With r²SCAN on HSE06 geometries, we obtain for a N interstitial defect in monoclinic ZrO2 (P2_1/c) (charge -2, spin 1/2, about C1 symmetry, nucleus: O with 3 Zr at 2.04 to 2.15 Å, 2.51 Å from the atom with the most spin) (remark: this charge is never the stable one; in a test radical the isotropic part was over 25% off the all-electron value) an isotropic ¹⁷O hyperfine coupling a of -14.6 MHz and an axial ¹⁷O hyperfine coupling b (A∥ = a + 2b) of -7.91 MHz.

Calculations on interstitial C in monoclinic HfO2 (P21/c) (charge +3, spin 1/2, about C1 symmetry, nucleus: O with 1 C at 1.39 Å and 3 Hf at 2.24 to 2.30 Å, 1.39 Å from the atom with the most spin) with HSE06 hybrid DFT (remark: this charge is never the stable one) yield an isotropic ¹⁷O hyperfine coupling a of -23.1 MHz, an axial ¹⁷O hyperfine coupling b (A∥ = a + 2b) of -13.5 MHz, a quadrupole coupling eQVzz/h of ¹⁷O of -7.53 MHz, a field-gradient asymmetry η of 0.18, a net spin on the atom (in its Voronoi cell) of 0.072 electrons and a net s spin on the atom (in its PAW sphere) of 0.003 electrons.

Calculations on the O-O pair (O_i–O_i) in β-Ga2O3 (charge -1, spin 1/2, about Ci symmetry, nucleus: O with 1 O at 1.30 Å and 1 Ga at 1.97 Å, part of the defect and with the most spin, mean of 2 alike) with DD-PBE0 on HSE06 geometries (remark: this charge is never the stable one) yield an isotropic ¹⁷O hyperfine coupling a of -43.6 MHz, an axial ¹⁷O hyperfine coupling b (A∥ = a + 2b) of -82.6 MHz and a net spin on the atom (in its Voronoi cell) of 0.448 electrons.

Calculations on Si-site Cu in low quartz (SiO2) (charge -1, spin 1, about C2 symmetry, nucleus: O with 1 Si at 1.59 Å and 1 Cu at 1.82 Å, 1.82 Å from the atom with the most spin, mean of 2 alike) with r²SCAN on HSE06 geometries (remark: in a test radical the isotropic part was over 25% off the all-electron value) yield an isotropic ¹⁷O hyperfine coupling a of -36.9 MHz and an axial ¹⁷O hyperfine coupling b (A∥ = a + 2b) of -17.2 MHz.

With HSE06 hybrid DFT, we obtain for Mg on Al's site in α-Al2O3 (R-3c) (charge 0, spin 1/2, about C1 symmetry, nucleus: O with 3 Al at 1.87 to 2.05 Å and 1 Mg at 2.34 Å, with the most spin) an isotropic ¹⁷O hyperfine coupling a of -49.6 MHz, an axial ¹⁷O hyperfine coupling b (A∥ = a + 2b) of -109 MHz, a quadrupole coupling eQVzz/h of ¹⁷O of -11.9 MHz, a field-gradient asymmetry η of 0.22, a net spin on the atom (in its Voronoi cell) of 0.698 electrons and a net s spin on the atom (in its PAW sphere) of 0.011 electrons.

Calculations on a vacancy of Si next to interstitial O in diamond cubic Si (Fd-3m) (charge -1, spin 1/2, about C2v symmetry, nucleus: O with 2 Si at 1.68 Å, part of the defect, 3.05 Å from the atom with the most spin) with HSE06 hybrid DFT yield an isotropic ¹⁷O hyperfine coupling a of 8.78 MHz, an axial ¹⁷O hyperfine coupling b (A∥ = a + 2b) of -1.41 MHz, a quadrupole coupling eQVzz/h of ¹⁷O of -6.88 MHz, a field-gradient asymmetry η of 0.11, a net spin on the atom (in its Voronoi cell) of 0.027 electrons and a net s spin on the atom (in its PAW sphere) of -0.001 electrons.

Calculations on O-site Se in ZnGaInO4 (P2/m) (Ga and Zn ordered in rows, charge +1, spin 1/2, on the O site with 2 Ga and 2 Zn at a mean 2.03 Å, about Cs symmetry, nucleus: O with 2 Ga at 1.88 Å and 1 Zn at 2.03 Å, 2.92 Å from the atom with the most spin) with HSE06 hybrid DFT (remark: this charge is never the stable one) yield an isotropic ¹⁷O hyperfine coupling a of -21.9 MHz, an axial ¹⁷O hyperfine coupling b (A∥ = a + 2b) of -7.29 MHz, a quadrupole coupling eQVzz/h of ¹⁷O of 6.39 MHz, a field-gradient asymmetry η of 0.30, a net spin on the atom (in its Voronoi cell) of 0.042 electrons and a net s spin on the atom (in its PAW sphere) of 0.003 electrons.

Calculations on Hf-site Cu in ZrHfO4 (Pc) (polar orthorhombic phase, Hf and Zr in alternate (001) planes, charge 0, spin 3/2, about C1 symmetry, nucleus: O with 1 Cu at 1.98 Å, 1 Hf at 2.12 Å and 2 Zr at 2.14 to 2.27 Å, 1.98 Å from the atom with the most spin) with DD-PBE0 on HSE06 geometries (remark: a lower, rearranged state exists) yield an isotropic ¹⁷O hyperfine coupling a of -18.3 MHz, an axial ¹⁷O hyperfine coupling b (A∥ = a + 2b) of -11.3 MHz, a quadrupole coupling eQVzz/h of ¹⁷O of -3.37 MHz and a net spin on the atom (in its Voronoi cell) of 0.193 electrons.

Calculations on N on O's site in wurtzite ZnO (P63mc) (charge +2, spin 1/2, about Cs symmetry, nucleus: O with 1 N at 1.36 Å and 1 Zn at 2.00 Å, 1.36 Å from the atom with the most spin) with PBEsol on HSE06 geometries (remark: this charge is never the stable one) yield an isotropic ¹⁷O hyperfine coupling a of -15.6 MHz, an axial ¹⁷O hyperfine coupling b (A∥ = a + 2b) of -54.8 MHz, a quadrupole coupling eQVzz/h of ¹⁷O of -10.4 MHz and a net spin on the atom (in its Voronoi cell) of 0.333 electrons.

Calculations on Ge-site Cu in rutile GeO2 (P4_2/mnm) (charge -1, spin 1, about D2h symmetry, nucleus: O with 3 Ge at 1.87 to 1.91 Å, 4.43 Å from the atom with the most spin, mean of 8 alike) with r²SCAN on HSE06 geometries (remark: in a test radical the isotropic part was over 25% off the all-electron value) yield an isotropic ¹⁷O hyperfine coupling a of -1.16 MHz and an axial ¹⁷O hyperfine coupling b (A∥ = a + 2b) of -0.82 MHz.

With r²SCAN on HSE06 geometries, we obtain for Si-site Zn in Si2N2O (Cmc2_1) (charge +1, spin 3/2, about C1 symmetry, nucleus: O with 2 Si at 1.61 to 1.64 Å, 3.57 Å from the atom with the most spin) (remark: not fully relaxed; in a test radical the isotropic part was over 25% off the all-electron value) an isotropic ¹⁷O hyperfine coupling a of -4.80 MHz and an axial ¹⁷O hyperfine coupling b (A∥ = a + 2b) of -1.66 MHz.